Simulation summary

Compound & Symmetry & System & Method & Computed band gap [eV] \\
\hline
Ba4Zn3Al & Pmm2 & +2.25% shear strain between [100] and [001] & BEEF-vdW & 0.00 \\
Pd1 Sn1 Zr6 & P3, #143 & - & HSE06 & 0.00 \\